Computed values

| crystal | system | functional | remark | result |
|---|---|---|---|---|
| otherwise H-covered Si(001) with a (2×1) reconstruction | reaction CH3* + H* → CH4(g) (recombinative desorption) at the two atoms of one dimer (Si-CH3 and Si-H), 2.36 nm² cell | rev-vdW-DF2//r2SCAN+rVV10 | not checked against measurements | overall reaction energy, products separated 1.78 eV; ΔE_rxn (adsorbed products, before desorption) 1.63 eV; product desorption energy 0.16 eV |
| the reaction Al(CH2CHCH2)I* → AlI* + CH2CHCH2* on Al/Ni-terminated NiAl(110) | - | r2SCAN+rVV10//rev-vdW-DF2 | this method puts whole depositions too far uphill | reaction energy E_rxn, non-interacting separate adsorbates 0.19 eV |
| reaction Si(CH3)2(N(CH3)2)* → N(CH3)2* + Si(CH3)2* on Mo(110) | - | r2SCAN+rVV10//rev-vdW-DF2 | not checked against measurements | reaction energy E_rxn, non-interacting separate adsorbates -0.06 eV |
| OH-terminated amorphous TiO2 (4.1 OH nm⁻²) | reaction [C4H9S]* + HfCl4 → Cl* + [C4H9S]HfCl3 at a full inhibitor layer of butanethiol (bound by BuSH + OH* → C4H9S* + H2O; 2.7 per nm²), 1.46 nm² cell | r2SCAN+rVV10 | not checked against measurements; one patch of a glass that a learned potential made | ΔE_rxn (separated reactants → separated products) 0.50 eV |